DFT results

amorphous oxide with a metal composition of In:Ga:Zn = 1:4:1, Zn atom (bonded to 4 O; 3.84 Å from the defect) at an O vacancy holding one H (charge -1; as H on metal; the missing O was bonded to 1 In and 2 Ga; nearest metals Ga at 1.5 Å, In at 1.6 Å, Ga at 2.3 Å, Ga at 3.3 Å and Zn at 3.6 Å) by DFT (r2SCAN) (remark: not checked against measurements; a learned potential made the glass; metals trap two of the electrons, and in HSE06 such forms are almost never as stable as charge +1; without the cell's charged background, about 0.2 eV higher per unit of positive charge; with the core hole its sign may differ) => initial-state ΔBE(Zn 1s) vs. the Zn mean in the defect-free film 0.08 eV, defect-induced initial-state shift in the Zn 1s binding energy of the same atom -0.07 eV
amorphous oxide with a metal composition of In:Ga:Zn = 1:1:2, Zn atom (bonded to 4 O; 3.37 Å from the defect) at an O vacancy holding two H (charge +2; as one H on metal and a hydroxyl; the missing O was bonded to 2 In and 2 Zn; nearest metals Zn at 1.8 Å, In at 2.1 Å, In at 2.4 Å, Zn at 3.0 Å and Ga at 3.4 Å) by DFT (r2SCAN) (remark: not checked against measurements; a learned potential made the glass; without the cell's charged background, about 0.2 eV higher per unit of positive charge; with the core hole its sign may differ) => initial-state ΔBE(Zn 1s) vs. the Zn mean in the defect-free film -0.33 eV, defect-induced initial-state shift in the Zn 1s binding energy of the same atom 0.01 eV